Q: What does HISS give for a bismuth-on-tungsten substitution (Bi_W) (next to 5 S and 1 Te) in a sheet of ordered WS1.5Te0.5 (1/12 substitution) (remark: doubtful)?
A: The ionization energy is 6.06 eV.

Task: estimate the DFT (LDA) result for AlScHg4Rb2Te8 [P222] (remark: doubtful: it includes the strain energy of another functional's geometry).
Answer: E_form -0.46 eV/atom